First-principles data

Task: estimate the GGA-PBEsol result for the zirconium platinum silicide ZrPt6Si4 (space group P-6m2).
Answer: C44 44.64 GPa, Poisson's ratio νH in the Hill approximation 0.397, speed of sound (longitudinal, polycrystalline) 4.587 km s⁻¹, isotropic aggregate VS 1.900 km s⁻¹ and θD from the mean sound velocity 259.1 K